Calculated properties

r²SCAN+U predicts that monoclinic Co2CrO5 (C2/c) has a hole mass (at 8° from a) of 1.1 m_e, a hole mass (at 8° from the normal to the ab plane) of 2.3 m_e and a hole mass (along b) of 4.0 m_e. r2SCAN predicts that monoclinic Ag4TeO5 (C2/c) has a hole mass (at 10° from c) of 4.6 m_e, a hole mass (along b) of 5.7 m_e and a hole mass (at 10° from the normal to the bc plane) of 12 m_e.